Simulation summary

r²SCAN, of the electrons alone, at long wavelengths gives Be₂Sb₂O₅ [C2/c] a refractive index (RI) of 2.300 and a birefringence Δn of 0.276. r²SCAN, of the electrons alone, at long wavelengths gives LaLuSe₃ [Cmcm] a refractive index (RI) of 2.743 and a birefringence Δn of 0.073. r²SCAN, of the electrons alone gives 2H-LiTaS₂ a refractive index (RI) of 3.299. r²SCAN, of the electrons alone, at long wavelengths gives C₂HN₃ [Cmc2₁] a refractive index (RI) of 2.133 and a birefringence Δn of 0.065.